Y<sub>2</sub>La<sub>2</sub>O (P4/mmm), (111) surface | r2SCAN+rVV10 | surface energy 1.15 J/m²
Sn<sub>15</sub>Zn<sub>16</sub>RuAs<sub>24</sub>N<sub>8</sub> (P1) | r2SCAN meta-GGA | formation energy -0.11 eV per atom
MgC2S2O6F6 (R-3) | HSE06+D3 | calculated band gap 8.93 eV
Zn2Ge2AsP3 (C2) | r2SCANh | calculated band gap 1.84 eV
Ga<sub>5</sub>As<sub>3</sub>Te<sub>3</sub> (Cm), neutral Ga monovacancy, Ga-rich regime | r2SCAN meta-GGA | formation energy 2.11 eV
PbFCl-type BaIF | r2SCAN+rVV10 | calculated band gap 4.40 eV
Ni<sub>4</sub>Sr<sub>3</sub>Ge<sub>4</sub> (Immm) | r2SCAN meta-GGA | adsorption energy of C by r2SCAN 2.583 eV | adsorption energy of C less that of CH3 by r2SCAN 2.49 eV
Ca3Zn4Si4 (Immm) | r2SCAN meta-GGA | volume 19.4 Å³ per atom